DFT results

Compound; Symmetry; System; Functional; Electron affinity [eV]
lanthanum aluminum oxide (LaAlO3); I4/mcm, no. 140; (1 0 0)-oriented surface, d_slab = 8.1 Å; WC; 2.3